Computed values

Task: estimate the GGA-PBEsol result for HfO2:(La,Mo) in the polar Pca2₁ phase, on 6.25% and 3.12% of cation sites respectively (stress-free, one quasi-random Hf29La2MoO64 cell, uniform polarization reversal with oxygen crossing the cation planes, through Pbcm) (remark: the same calculation in r2SCAN+rVV10 missed its lab check; real films switch at far lower fields).
Answer: intrinsic coercive field for forward switching, from the steepest slope of the energy path 17.9 MV/cm and theoretical intrinsic coercivity from the steepest slope of the polarization-reversal path, backward 18.0 MV/cm

Task: estimate the DFT-LDA result for a 5-layer stack of WS2 in AbA BcB CaC AcA CaC stacking (sites lettered from the bottom, anions in capitals) (remark: not checked against measurements).
Answer: a (fixed at the monolayer value) 3.131 Å, electrostatic potential step Δφ across the slab (vacuum above minus below) -158.9 mV and out-of-plane polarization P_2D (positive upward) -1.407 pC/m

Task: estimate the PBEsol at r²SCAN's lattice result for an interstitial B atom in α-quartz silica (charge +1, C1 symmetry) (remark: the structure may be metastable in r2SCAN).
Answer: interatomic distance d_B–O from the defect B, averaged over 2 adjacent O atoms 1.316 Å

Task: estimate the RPBE-D3//r²SCAN+rVV10 result for atomic H adsorbed on AlN(10-10), with one NH2 on each top Al and one H on each top N (coverage 1.08 per nm²) (remark: not checked against measurements; a self-trapped state could be lower).
Answer: E_ads (negative for stable adsorption) -0.60 eV and binding energy relative to ½ H2 (negative = more stable than ½ H2) 1.68 eV

Task: estimate the r²SCAN+rVV10//rev-vdW-DF2 result for Mo(C6H6)(CO)3 adsorbed on Mo(110) precovered with 11.4 O per nm² (1.75 nm² cell) (remark: the same calculation in rev-vdW-DF2 missed its lab check on clean surfaces; the layer rearranges into a higher form than its reference, and a lower one may exist; the layer has a lower arrangement that the search missed).
Answer: adsorption energy (negative values indicate binding) -2.47 eV

Task: estimate the HSE result for hydrogen interstitial defect in amorphous In-Ga-Zn oxide of metal composition In:Ga:Zn = 2:1:3 (mean over sites) (remark: a learned potential made the glass; not checked against measurements).
Answer: minimum activation energy for a single proton jump to another O, charge state +1 0.55 eV

Task: estimate the RPBE result for the Σ77 (645)[11-2] symmetric tilt grain boundary in fcc Rh (remark: the same calculation in r2SCAN missed its lab check).
Answer: grain-boundary energy, γ_GB 1.142 J m-2

Q: What does RPBE//rev-vdW-DF2 give for the MoSi2(112) surface reaction SiH4* → SiH3* + H* (tetragonal structure, Si-terminated slab, 16.9 at./nm² of preadsorbed Si) (1.24 nm² cell) (remark: the surface itself rearranges; the layer rearranges into a lower form than its reference; the layer has a lower arrangement that the search missed; counts from the reactant's rearranged layer)?
A: The reverse activation energy relative to the separately adsorbed products is 1.91 eV.

Task: estimate the r²SCAN+rVV10 result for Hf0.5Zr0.5O2:(Y,Ta) in the polar Pca2₁ phase, on 12.5% and 12.5% of cation sites respectively (stress-free, one quasi-random Hf12Zr12Y4Ta4O64 cell) (remark: not checked against measurements).
Answer: Hill-averaged bulk modulus 204 GPa and Hill-averaged shear modulus 108 GPa

Q: What does RPBE//rev-vdW-DF2 give for Ti5Si3(0001) slab with Si/Ti termination and a CH3C adsorbate layer (1.44 nm² cell) (remark: not checked against measurements; at best metastable in rev-vdW-DF2; a forced packing, past saturation; its magnetic state may differ from rev-vdW-DF2's; the program warned about an electronic state)?
A: The mean formation energy per adsorbate at 9.7 per nm², against CH4(g) and H2(g) is 2.97 eV.

Task: estimate the ωB97X-D3(BJ) result for the reactant complex of the gas-phase reaction Hf(CH3O)3Cp + C6H5OH → Hf(OC6H5)(CH3O)3 + CpH (singlet; second reactant: a molecular model of a phenolic hydroxyl; surface modeled: an oxidised carbon mask, or a resist).
Answer: hydrogen–carbon distance for the bond that the reaction forms 4.26 Å and MBO(H–C) for the bond formed during the reaction 0.00

Q: What does r²SCAN give for a Ga atom (with a share of the trapped electrons; neighbours O at 1.89, 1.90 and 1.93 Å; nearest metal Zn at 2.42 Å; 3.73 Å from the defect) at interstitial H (charge -1; as a hydroxyl; nearest metals Zn at 2.4 Å, Zn at 2.6 Å, In at 2.8 Å, Zn at 3.2 Å and In at 3.3 Å) in low-density a-InGaZnO4 model with ρ = 5.53 g·cm⁻³ (remark: a learned potential made the glass; metals trap two of the electrons, and in HSE06 such forms are almost never as stable as charge +1)?
A: The n_s(defect) − n_s(no defect) within the same atom's sphere is 0.12.

Q: What does HSE06 on r²SCAN geometries give for a Zn atom (neighbours O at 1.89, 1.92 and 1.95 Å; nearest metal Zn at 2.77 Å; 1.81 Å from the defect) at an O vacancy (charge +1; the missing O was bonded to 1 In, 1 Ga and 2 Zn; nearest metals Zn at 1.8 Å, Zn at 1.8 Å, In at 2.6 Å, Ga at 2.9 Å and Zn at 3.5 Å) in amorphous In-Ga-Zn oxide (In:Ga:Zn = 5:1:6) (remark: a learned potential made the glass; it may ionize in a larger cell; this form is never the stable one in HSE06)?
A: The s-projected atomic spin population (PAW sphere) is 0.041 electrons, the p-orbital spin population in the atom's PAW sphere is 0.048 electrons and the d spin density integrated over the atom's PAW sphere is 0.007 electrons.

Q: What does binary-encounter-Bethe (BEB) theory on Hartree-Fock orbitals with an ωB97M-V threshold give for gaseous WFCl5 (name: pentachlorofluorotungsten) (remark: not checked against measurements; Hartree-Fock's electronic state may differ from DFT's)?
A: The total electron-impact ionization cross section at 100 eV is 18.2 Å², the total electron-impact ionization cross section at 200 eV is 14.7 Å², the total electron-impact ionization cross section at 500 eV is 8.69 Å² and the total electron-impact ionization cross section at 1000 eV is 5.28 Å².

Task: estimate the r²SCAN result for an In atom (bonded to 5 O; 3.47 Å from the defect) at an O vacancy (charge +2; the missing O was bonded to 2 In and 2 Zn; nearest metals Zn at 2.2 Å, In at 2.4 Å, In at 2.5 Å, Zn at 2.7 Å and Ga at 3.4 Å) in In-Ga-Zn oxide (amorphous, 3:1:1 metal atomic ratio) (remark: not checked against measurements; a learned potential made the glass; without the cell's charged background, about 0.2 eV higher per unit of positive charge; with the core hole its sign may differ).
Answer: initial-state In 1s core-level shift (CLS) from the mean In binding energy in the defect-free film 0.02 eV and In 1s BE shift (initial state only, same atom, defective minus pristine) -0.16 eV

Q: What does binary-encounter-Bethe (BEB) theory on Hartree-Fock orbitals with an ωB97M-V threshold give for gaseous SF (name: sulfur monofluoride) (remark: not checked against measurements)?
A: The total electron-impact ionization cross section at 12 eV is 0.177 Å², the total electron-impact ionization cross section at 15 eV is 0.622 Å², the total electron-impact ionization cross section at 20 eV is 1.32 Å², the total electron-impact ionization cross section at 30 eV is 2.58 Å², the total electron-impact ionization cross section at 50 eV is 3.74 Å² and the total electron-impact ionization cross section at 70 eV is 4.07 Å².

Q: What does harmonic transition-state theory on r²SCAN+rVV10//rev-vdW-DF2 give for the reaction Ru(C6H6)(chd)* → Ru(cyclo[CH2CHCHCHCHCH])(C6H6)* + H* on Ru(0001) precovered with 5.0 O per nm² (1.59 nm² cell, chd: 1,3-cyclohexadiene) (remark: the same calculation in rev-vdW-DF2 missed its lab check on clean surfaces' barriers; any barrier to entering the layer is left out; may be too fast, as any rise to the separated fragments isn't counted)?
A: The log10(s_r) at 300 °C, with s_r the reactive sticking coefficient without blocking by the layer is -0.1.

Task: estimate the RPBE on r²SCAN+rVV10 geometries result for a shorted FeCAP made of (001)-oriented Pca21 Hf0.5Zr0.5O2 and (111)-oriented, titanium-terminated TiN electrodes (6 cation planes thick, ordered alloy, rock-salt TiN strained to fit the film, abrupt single-domain model, polarization counted from cubic fluorite) (remark: the same calculation in r2SCAN+rVV10 missed its lab check; the film is so thin that its interfaces distort its middle; includes any change in the interface's bonding).
Answer: ΔΦ_B for electrons (P away from electrode − P toward electrode) 0.32 eV

Q: What does GGA-PBEsol give for an O-site vacancy next to a Cl-on-O substitution in bixbyite indium(III) oxide (in the lowest form on its migration path) (remark: a rival form or path lies close; not checked against measurements)?
A: The relaxation volume in charge state +3 with the Fermi level at the valence band maximum is 16.0 Å^3 and the relaxation volume in charge state +3 with the Fermi level at the conduction band minimum is 31.9 Å^3.

Q: What does ωB97M-V without VV10//ωB97X-D3(BJ) give for gaseous BMe(OiPr) (name: isopropoxo(methyl)boron)?
A: The magnitude of the dipole moment is 1.27 D.

Q: What does ωB97M-V/C-PCM//B3LYP-D4 give for the reaction of H2O2 with GeF2(SiH3)2 in water to give H2O and GeF2(SiH3)(OSiH3) (undissociated molecules at 1 mol/L in pure water, no explicit solvent) (remark: checked against only a few measurements)?
A: The free energy of reaction ΔG_r (T = 25 °C) is -450.9 kJ/mol.

Q: What does GGA-PBEsol give for Ti_3 supported on non-terminated Si(100) with a p(2×2) buckled-dimer structure (lowest form found, unreacted with the surface) (remark: the same calculation in r2SCAN+rVV10 missed its lab check; may include a change of the surface itself; an atom lies within the surface; rests on an intact structure that is metastable against reacting with the surface; the flat form isn't level)?
A: The −E_form per atom of the adsorbed cluster, relative to isolated adatoms (positive = stable) is -0.24 eV, the energy required to detach a single atom from the cluster onto the bare surface as an isolated adatom is 0.24 eV, the formation energy per metal atom (reference: bulk metal) is 0.08 eV and the mean adsorption energy per atom relative to free atoms (positive = exothermic) is 5.74 eV.

Q: What does r²SCAN+rVV10 give for the reaction O-H* + HfCp2Me2 → O-Hf(C5H5)2Me* + CH4 (HfCp2Me2 = bis(cyclopentadienyl)dimethylhafnium) on amorphous HfO2 with 6.7 OH per nm² (1.19 nm² cell) (remark: one patch of a glass that a learned potential made)?
A: The partial charge of the reacting O atom at the transition state from Bader analysis is -1.31 e, the partial charge of the reacting H atom at the transition state from Bader analysis is 0.50 e, the partial charge of the reacting Hf atom at the transition state from Bader analysis is 2.24 e and the partial charge of the reacting C atom at the transition state from Bader analysis is -0.43 e.

Q: What does rev-vdW-DF2 give for Ti(NH3)Cl4* → TiCl4* + NH3* on N/Ti-terminated TiN(100) (remark: this method missed its lab check; only an estimate, as no saddle converged)?
A: The forward barrier E_a,fwd, referenced to the adsorbed reactant is 0.88 eV.